Calculated properties

Q: What does r2SCAN give for a Ga_Zn-Ag_Zn pair in wurtzite zinc monoxide (P6_3mc) (q = 0) (remark: such values missed their lab check, which had only other elements)?
A: The Zn 2p initial-state CLS (binding-energy scale, perfect-crystal reference) of one atom at a distance of 3.6 Å from the defect centre is -0.14 eV, the Zn 2p initial-state CLS (binding-energy scale, perfect-crystal reference) of one atom at a distance of 4.2 Å from the defect centre is -0.14 eV, the Zn 2p BE(defective) − BE(pristine), initial state only, 2-atom mean for the lower-valued of 2 kinds of site at 4.3 Å from the defect centre is -0.19 eV, the initial-state Zn 2p core-level binding energy shift relative to the pristine crystal, averaged over 3 atoms at 4.3 Å from the defect center (higher value of 2 inequivalent site types at that distance) is 0.23 eV and the Zn 2p initial-state CLS (binding-energy scale, perfect-crystal reference) of one atom at a distance of 4.8 Å from the defect centre is -0.21 eV.